First-principles data

## mixed-valence perovskite CsAuI3
r2SCAN+rVV10 results
B0: 16 GPa